Simulation summary

At the DFT (r2SCAN) level, CuIn₄P₄Se (R3m, #160) shows a computed band-gap energy of 0.0 eV.

According to DFT (PBEsol), LiNbOsSn (F4̄3m, #216) has an average electron effective mass of 0.36 m₀.

According to PET-MAD-S 1.6 (machine-learned potential), ZrIrP (P6̄2m, #189) has a K_0 of 195 GPa.

According to WC, Mg₂Ru₃In (Cmmm, #65) has a lowest Γ-point phonon frequency excluding acoustic modes (imaginary reported as negative) of -104.7 cm^-1.

At the hybrid DFT (HSE06) level, Pt2Ag5 (C2/m) shows a ΔE_f of 0.0 eV/atom.

At the SCAN+rVV10 level, Ru3Zr2Si (P-3m1) shows a mixing energy relative to RuSi and RuZr in the Pm3̄m structure of -1.142 meV per atom.

At the HISS level, NbPd₂Al (P4/mmm, #123) (P = 2 GPa) (remark: without LO-TO splitting) shows a maximum zone-center phonon frequency (no LO-TO splitting) of 314 cm^-1.

According to PET-OMat-S (machine-learned potential), Pt₂AgGa₂ (P3̄m1, #164) (remark: without LO-TO splitting) has a maximum zone-center phonon frequency (no LO-TO splitting) of 193 cm^-1.